Q: What does r²SCAN give for BaMo6S8 [R-3] (-1.5% biaxial strain in the (0001) plane, other dimensions held)?
A: The mean distance to the closest neighbouring atom is 2.450 Å, the minimum first-shell distance around Ba is 2.989 Å and the distance from Ba to its farthest first-shell neighbor is 3.190 Å.